Computed values

| Crystal | Symmetry | Theory | Result |
|---|---|---|---|
| NaScB$_{14}$ | Imma | r2SCAN | mean Bader charge on sodium atoms 0.85 e; mean Bader charge on scandium atoms 1.64 e; mean Bader charge on boron atoms -0.18 e |
| CsKSnO$_3$ | Cmcm | r2SCAN shifted to the HSE06 gap | static index of refraction (electronic only) 1.75; ε$_∞$ 3.06; n(589 nm) 1.78; long-wavelength Δn 0.049; birefringence at 589 nm 0.054; constringence 33 |
| ScHfAg | Cmcm | r2SCAN | compression modulus 92 GPa |
| Ac$_2$Cu$_2$O$_5$ | C2/m | r2SCAN+U | computed smallest valence-to-conduction band separation at the same k-point 1.63 eV; computed electronic band gap E$_g$ with SOC included 1.40 eV |
| YAuSi | P-6m2 | r2SCAN | Fermi-level density of states g(E$_F$) in the presence of SOC 0.49 per eV per atom |
| Mn$_2$(TeO$_3$)Br$_2$ | P2$_1$/m | r2SCAN+U+rVV10 shifted to the HSE06 gap | refractive index at 589 nm for light polarized along b 2.05; RI at 589 nm (8° from the c axis) 2.07; refractive index at 589 nm for light polarized almost perpendicular to the bc plane 2.27 |
| Hf$_2$ON$_2$ | P1 | HSE06 | computed VBM–CBM gap 3.07 eV |
| Tm3Co2Ge4 | C2/m | r2SCAN | average Bader volume of Tm 15.5 Å³; average Bader volume of Co 14.4 Å³; average Bader volume of Ge 21.7 Å³ |
| ScPd$_2$Ga | P6$_3$/mmc | r2SCAN | number of electrons in occupied 3d states per Sc atom 1.6; occupied Sc 3d band center relative to the Fermi level -2.26 eV; number of electrons in occupied 4d states per Pd atom 9.3; occupied Pd 4d band center relative to the Fermi level -3.52 eV; number of electrons in occupied 4s states per Ga atom 1.3; occupied Ga 4s band center relative to the Fermi level -6.72 eV |
| C$_9$H$_{21}$ClF$_3$N$_3$Si | R3c | r2SCAN+rVV10 | K/G 1.97; longitudinal sound velocity v$_L$ 3.81 km/s; sound velocity v$_T$ (shear mode) 2.10 km/s; mean sound speed 2.34 km/s; Debye temp. 345 K; minimum lattice thermal conductivity 1.1 W m⁻¹ K⁻¹ |
| BaSrGa$_2$Ge$_2$ | P6$_3$/mmc | r2SCAN | closest Ga–Ge contact distance 2.53 Å; closest Sr–Ge contact distance 3.28 Å; closest Ba–Ga contact distance 3.38 Å |
| AgScSnSeS$_2$ | Cmcm | r2SCAN | C44 10.5 GPa; C55 24.2 GPa; C66 24.4 GPa |